DFT results

Crystal, Space group, Method, Result
P₄Re₂TaW, Amm2, PET-OMat-S (machine-learned potential), arithmetic mean of the Voigt and Reuss shear moduli 111.5 GPa; modulus of elasticity (Hill average) 285.1 GPa; polycrystalline Poisson's ratio ν (Hill average) 0.279; longitudinal sound velocity v_l (polycrystalline) 5.470 km/s; v_t (polycrystal) 3.028 km/s; Debye characteristic temperature from elastic data 410.0 K
Cr3ZnN, Pm-3m, PET-OMat-S (machine-learned potential), arithmetic mean of the Voigt and Reuss shear moduli 81.00 GPa; modulus of elasticity (Hill average) 206.5 GPa; highest Γ-point phonon frequency of the simulation cell 655.3 1/cm; polycrystalline Poisson's ratio ν (Hill average) 0.275; longitudinal sound velocity v_l (polycrystalline) 6.143 km/s; v_t (polycrystal) 3.424 km/s